Computed values

According to ωB97X-D3(BJ), the protolysis transition state (IrCl₃ + HN(CH₃)₂ → Ir(N(CH₃)₂)Cl₂ + HCl, gas phase) (reaction path with spin multiplicity 1) has an interatomic distance R(Ir-Cl) of the cleaving bond of 2.45 Å, a Mayer bond index of the breaking Ir···Cl bond of 0.40, an interatomic distance R(H-N) of the cleaving bond of 2.09 Å, a Mayer bond index of the breaking H···N bond of 0.06, a d(Ir–N) of the forming bond of 1.95 Å and a Mayer bond order of the developing iridium–nitrogen bond of 0.98.